trigonal BaSr2RuSb2O6 in P3m1, biaxially strained by +3% in the (0001) plane by r²SCAN => V/N 16.7 Å3/atom
rhombohedral TcF6 (technetium hexafluoride) in R-3, pressure: 2 GPa by rVV10 => V/N 12.4 Å3/atom